AgSb2F12 (space group P-1)
functional: r²SCAN+D3(BJ)-ATM+SOC
calculated band gap Eg: 0.00 eV